{"formula": "Mg₂Hf₅O₁₂", "sg": "#1", "xc": "r2SCAN", "shear modulus [GPa]": 87, "Young's modulus [GPa]": 227}
{"formula": "NiAu31Tl15GeAs4P28", "sg": "Pm", "xc": "r2SCAN", "shear modulus [GPa]": 25, "Young's modulus [GPa]": 67}